Simulation summary

ωB97X-D3(BJ) run on saddle point for the gas-phase GaF3 + SiH2Cl2 → GaClF2 + SiH2ClF ligand-exchange reaction, singlet PES finished: breaking gallium–fluorine bond distance = 1.92 Å, Mayer bond order of the breaking Ga–F bond = 0.49, breaking silicon–chlorine bond distance = 2.44 Å, Mayer bond order of the breaking Si–Cl bond = 0.57, length of the forming Ga–Cl bond = 2.22 Å, Mayer bond order of the incipient Ga···Cl bond = 0.75
DFT-r2SCAN run on amorphous InGaZnO4 cooled from the melt at 3 K/ps, O atom (bonded to 2 In, 1 Ga and 2 Zn; to 2 In, 1 Ga and 1 Zn without the defect; 2.43 Å from the defect) at an O vacancy (charge +2; the missing O was bonded to 1 In, 1 Ga and 2 Zn; nearest metals Zn at 2.1 Å, Zn at 2.2 Å, Ga at 2.2 Å, In at 2.3 Å and Ga at 2.9 Å) (remark: such values missed their lab check; a learned potential made the glass) finished: C_Q (e²qQ/h) of ¹⁷O = -1.95 MHz, asymmetry ηQ of the quadrupole coupling tensor = 0.49
optB88-vdW//rev-vdW-DF2 run on loss of one F atom from adsorbed AlF2 to the Rh(211) surface, leaving AlF* and F* (remark: this method puts whole depositions too far uphill) finished: surface reaction energy ΔE, each adsorbate in its own cell = 0.36 eV
r2SCAN + a Boltzmann size-effect model run on L12 TiIr3 [Pm-3m], (001) top surface, current in that plane and perpendicular to [100], single crystal with fully diffuse surfaces (remark: not checked against measurements; its bulk resistivity comes from a calculation that missed its lab check) finished: electrical resistivity as a 5 nm thin film at 295 K = 22.3 micro-ohm cm, electrical resistivity as a 10 nm thin film at 295 K = 17.5 micro-ohm cm, electrical resistivity as a 20 nm thin film at 295 K = 14.9 micro-ohm cm
B3LYP-D4/C-PCM run on transition state in the aqueous cleavage of the Si-O bond of Si(CH3)3-OSi(OH)3 (a cluster model of a silylated oxide or low-k film) by water (helped by NH4⁺), 3 further explicit waters, etchant at 1 mol/L, direct path with no adduct; at this point: Si-O forms, Si-O breaks and 2 H transfers finished: internuclear distance of the scissile Si–O bond to the leaving group = 2.396 Å, imaginary frequency magnitude = 100 1/cm, length of the forming Si–O bond = 1.896 Å, bond angle between the attacking and departing groups = 174 deg
PW6B95-D3(BJ)//ωB97X-D3(BJ) run on insertion SiF4(g) + SiCl2(g) → SiCl2FSiF3(g) (remark: the same calculation in ωB97M-V missed its lab check on activation energies) finished: ΔH‡(298 K) relative to separated reactants on the singlet surface = 67.0 kJ mol⁻¹
ωB97X-D3(BJ) run on gaseous TeMe(SiH3)⁺, doublet, cation of: methyl(silyl)tellurium finished: E_ZPE = 1.689 eV
transition-state theory on rev-vdW-DF2//r2SCAN+rVV10 run on a-SiO2 (4.1 OH/nm²), MoCl5 adsorbed on a full inhibitor layer of ethanol (bound by EtOH + OH* → C2H5O* + H2O; 3.4 per nm²), less one molecule per cell,, lateral cell area: 1.45 nm² (remark: not checked against measurements; one patch of a glass that a learned potential made; the slab has a lower form; with estimated vibrations) finished: Arrhenius parameter Ea of molecular desorption at 400 °C = 0.88 eV, log10 of the rate coefficient for molecular desorption in s⁻¹ at 250 °C = 9.0, log10 of the rate coefficient for molecular desorption in s⁻¹ at 400 °C = 11.0, log10 of the rate coefficient for molecular desorption in s⁻¹ at 550 °C = 12.2
r2SCAN on HSE06 geometries run on gallium nitride (GaN), pair made of a Ga-site vacancy and a Si-on-Ga substitution, charge +1, spin 3/2, about C1 symmetry, nucleus: Ga with 4 N at 1.93 to 1.94 Å, 1.93 Å from the atom with the most spin (remark: a state with opposed spins is lower; the ground state is unsure) finished: nuclear quadrupole coupling constant (NQCC) of gallium-69 = 9.70 MHz, spin-up minus spin-down electron count in the atom's Voronoi cell = -0.005 electrons
B3LYP-D4/C-PCM run on second transition state in the aqueous cleavage of the Si-O bond of Si(OSi(OH)3)F2-OSi(OH)3 (a cluster model of SiO2) by HF, 3 further explicit waters, etchant at 1 mol/L, associative path; at this point: H transfer finished: internuclear distance of the scissile Si–O bond to the leaving group = 1.852 Å, imaginary frequency magnitude = 388 1/cm
HSE06 on r2SCAN geometries run on In-Ga-Zn oxide (amorphous, 3:1:2 metal atomic ratio), O atom (bonded to 3 In; 3.72 Å from the defect) at interstitial H (charge -1; as H on metal; nearest metals Ga at 1.8 Å, In at 1.8 Å, Zn at 2.9 Å, In at 3.0 Å and In at 3.3 Å) (remark: such values missed their lab check; a learned potential made the glass; usually not the lowest form at this charge; the sign means little, as η is near 1) finished: C_Q (e²qQ/h) of ¹⁷O = 3.45 MHz
DD-PBE0 run on interstitial H in amorphous In-Ga-Zn oxide (In:Ga:Zn = 1:1:4) (remark: a learned potential made the glass; not checked against measurements) finished: sample-to-sample standard deviation of the transition level ε(+1/-1) between the lowest-energy sites of the respective charge states, with only the hydride counted at q = -1 = 0.16 eV